Calculated properties

4H-SiC, P_Si center, polytype 4H, cubic (k) Si site, charge state +1, N_def = 1E20 cm^-3, carrier scattering of phonons omitted
functional: r²SCAN + T-matrix and Boltzmann transport
remark: this method missed its lab check on dopants that give free carriers
mean phonon-defect scattering rate from the mass change alone (2 THz): 0.00076 ns⁻¹
mean phonon-defect scattering rate from the mass change alone (3 THz): 0.0041 ns⁻¹
mean phonon-defect scattering rate from the mass change alone (4 THz): 0.014 ns⁻¹
mean phonon-defect scattering rate from the mass change alone (6 THz): 0.092 ns⁻¹
mean phonon-defect scattering rate from the mass change alone (8 THz): 0.63 ns⁻¹
mean phonon-defect scattering rate from the mass change alone (12 THz): 2.0 ns⁻¹